Computed values

1. hexagonal FeCoPt (space group P-6m2), (11-20) slab, slab thickness = 10.2 Å: r²SCAN nearest-neighbor distance averaged over all atoms 2.449 Å, z_max − z_min of the slab's atomic positions 8.322 Å, shortest interatomic distance 2.357 Å